1. TaMoSe3Te in Pmm2, neutral Mo vacancy defect (next to 4 Se and 2 Te), 24-atom cell, from the pure elements: HSE06 (remark: doubtful: it includes the strain energy of another functional's geometry) defect formation enthalpy ΔHf 2.8 eV
2. CsHgAlF6 in P312, neutral interstitial Cs, 27-atom cell, from the pure elements: r2SCAN+D3(BJ)-ATM defect formation enthalpy ΔHf -2.3 eV
3. K3SiTe3 in C2/m, neutral Te vacancy defect (7-fold site), 28-atom cell, from the pure elements: WC (remark: doubtful: it includes the strain energy of another functional's geometry) defect formation enthalpy ΔHf 1.8 eV
4. Sc4CNSe2 in P2/m, neutral Sc vacancy (next to 2 C and 1 N), 32-atom cell, from the pure elements: HSE06 (remark: doubtful: it includes the strain energy of another functional's geometry) defect formation enthalpy ΔHf 3.9 eV
5. Ga7P6As in Cm, neutral As antisite on the P site (site 6 of 6), 28-atom cell, from the pure elements: r2SCAN+D3(BJ) (remark: doubtful: it includes the strain energy of another functional's geometry) defect formation enthalpy ΔHf 0.2 eV
6. Sc4BiS2 in P21/m, neutral Bi antisite on the Sc site (4-fold site), 28-atom cell, from the pure elements: HSE06 (remark: doubtful: it includes the strain energy of another functional's geometry) defect formation enthalpy ΔHf 3.2 eV
7. SrAuBi in P63mc, neutral Bi vacancy, 24-atom cell, from the pure elements: PBEsol (remark: doubtful) defect formation enthalpy ΔHf 2.2 eV
8. SrRu2GeP in I4mm, neutral interstitial Ge, 25-atom cell, from the pure elements: PBEsol defect formation enthalpy ΔHf 3.3 eV
9. LaF2I in R-3m, neutral F vacancy defect (6-fold site), 32-atom cell, from the pure elements: HSE06+D3(BJ) (remark: doubtful: it includes the strain energy of another functional's geometry) defect formation enthalpy ΔHf 6.3 eV
10. VNb4O12 in P1, neutral F interstitial, 34-atom cell, from the pure elements: PBEsol defect formation enthalpy ΔHf -1.7 eV
11. Ba2Cu4SnSb3 in P-4m2, neutral interstitial B, 30-atom cell, from the pure elements: PET-OMAD-S (machine-learned potential) defect formation enthalpy ΔHf 1.9 eV
12. Zr3Ta2Ge3 in P63/mcm, neutral Zr vacancy defect, 32-atom cell, from the pure elements: r2SCAN+D3(BJ)-ATM+SOC defect formation enthalpy ΔHf 3.3 eV